First-principles data

Q: What does HSE06 hybrid DFT give for tetragonal Pd4Pt4Si3Ge (space group No. 107)?
A: The energy of formation is -0.77 eV per atom.

Measurements on CsBF4 (Pnma) find a formation enthalpy of -1887.8 kJ/mol (298 K).
Task: estimate the vdW-DF3-opt1 result for orthorhombic CsBF4 (space group No. 62) (remark: doubtful: it includes the strain energy of another functional's geometry).
Answer: energy of formation -3.20 eV per atom

In experiments on AgGaTe2 (I-42d), the formation enthalpy is -140.2 kJ/mol.
Q: What does DFT (PBEsol) give for chalcopyrite AgGaTe2?
A: The energy of formation is -0.24 eV per atom.

Q: What does r2SCAN meta-GGA give for hexagonal Ca3AuIn3Ge2 (calcium gold indium germanide) (space group No. 189)?
A: The energy of formation is -0.69 eV per atom.

Q: What does r²SCAN+SOC give for tetragonal ScGe (scandium germanide) (space group No. 141) (remark: doubtful: it includes the strain energy of another functional's geometry)?
A: The energy of formation is -0.89 eV per atom.

Task: estimate the r2SCAN meta-GGA result for tetragonal CuGa2AsTe2 (space group No. 119).
Answer: energy of formation -0.36 eV per atom

Task: estimate the r2SCAN meta-GGA result for monoclinic Ba2HfZrSn4O14 (space group No. 5).
Answer: energy of formation -2.51 eV per atom

Task: estimate the DFT-LDA result for orthorhombic BaIrAs2 (barium iridium arsenide) (space group No. 63) (remark: doubtful: it includes the strain energy of another functional's geometry).
Answer: energy of formation -0.76 eV per atom

Q: What does MACE-MPA-0 (machine-learned potential) give for monoclinic Cu4C4N4TeSeS2 (space group No. 8)?
A: The energy of formation is 0.16 eV per atom.

Task: estimate the rVV10 result for monoclinic Ce-Pd-Al-In compound CePd2Al3In5 (space group No. 8) (remark: doubtful: it includes the strain energy of another functional's geometry).
Answer: energy of formation -0.29 eV per atom

Task: estimate the DFT (PBEsol) result for CaSnGe3O9 (space group C2).
Answer: energy of formation -1.98 eV per atom

Q: What does DFT (PBEsol) give for tetragonal Sr-Cu compound Sr2Cu (space group No. 140)?
A: The energy of formation is 0.06 eV per atom.

Q: What does r2SCAN meta-GGA give for rhombohedral CsKOs2F12 (cesium potassium osmium fluoride) (space group No. 166)?
A: The energy of formation is -2.36 eV per atom.

Q: What does HSE06 hybrid DFT give for Ba3Pd2Ga2 (space group Immm) (remark: doubtful: it includes the strain energy of another functional's geometry)?
A: The energy of formation is -0.60 eV per atom.

Task: estimate the HSE06 hybrid DFT result for orthorhombic Pt-Au-Cu compound Pt6AuCu5 (space group No. 71) (remark: doubtful: it includes the strain energy of another functional's geometry).
Answer: energy of formation -0.13 eV per atom

Q: What does MACE-MPA-0 (machine-learned potential) give for orthorhombic Mn-Fe compound Mn3Fe5 (space group No. 25)?
A: The energy of formation is 0.02 eV per atom.

Task: estimate the r²SCAN+D3(BJ) result for HfS (space group I41md).
Answer: energy of formation -1.79 eV per atom

Task: estimate the PET-MAD-S 1.6 (machine-learned potential) result for orthorhombic Pb3Sn2Se5 (lead tin selenide) (space group No. 71).
Answer: energy of formation -0.58 eV per atom

Q: What does r2SCAN meta-GGA give for cubic MgRuCoGe (magnesium ruthenium cobalt germanide) (space group No. 216)?
A: The energy of formation is -0.11 eV per atom.

Task: estimate the SOGGA result for orthorhombic SrAu2SnSe4 (strontium gold tin selenide) (space group No. 23) (remark: doubtful: it includes the strain energy of another functional's geometry).
Answer: energy of formation -0.57 eV per atom

Task: estimate the r²SCAN+D3(BJ)-ATM result for BaInSb (space group Pnma).
Answer: energy of formation -0.92 eV per atom

Task: estimate the r²SCAN+rVV10 result for tetragonal Ti-Ta-Mn compound Ti3TaMn2 (space group No. 123) (remark: doubtful: it includes the strain energy of another functional's geometry).
Answer: energy of formation -0.07 eV per atom

Task: estimate the HSE06 hybrid DFT result for hexagonal Rh-Zn-Al compound RhZn2Al6 (space group No. 189) (remark: doubtful: it includes the strain energy of another functional's geometry).
Answer: energy of formation -0.28 eV per atom

Task: estimate the r2SCAN meta-GGA result for LaSnSbO6 (space group P-31m).
Answer: energy of formation -2.37 eV per atom

Task: estimate the rev-vdW-DF2 result for LaHBr2 (space group P63/mmc).
Answer: energy of formation -1.83 eV per atom

Q: What does BEEF-vdW give for tetragonal TaNb4Si3 (tantalum niobium silicide) (space group No. 140) (remark: doubtful: it includes the strain energy of another functional's geometry)?
A: The energy of formation is -0.64 eV per atom.

Task: estimate the SOGGA result for tetragonal Y-Ru-Ni compound Y3RuNi2 (space group No. 123) (remark: doubtful: it includes the strain energy of another functional's geometry).
Answer: energy of formation -0.31 eV per atom

Q: What does r2SCAN meta-GGA give for hexagonal Zr3NiIrPdAl3 (space group No. 174)?
A: The energy of formation is -0.86 eV per atom.

Task: estimate the r2SCAN meta-GGA result for monoclinic HfZr3Ni4Ge4 (hafnium zirconium nickel germanide) (space group No. 6).
Answer: energy of formation -0.82 eV per atom

Q: What does DFT-LDA give for CoCu2Al4 (space group Cm) (remark: doubtful: it includes the strain energy of another functional's geometry)?
A: The energy of formation is -0.23 eV per atom.

Task: estimate the PET-OMat-S (machine-learned potential) result for hexagonal Y-Mn-Ga compound Y2MnGa3 (space group No. 194).
Answer: energy of formation -0.50 eV per atom

Q: What does r2SCAN meta-GGA give for rhombohedral Zr2TaMoC4 (zirconium tantalum molybdenum carbide) (space group No. 160)?
A: The energy of formation is -0.70 eV per atom.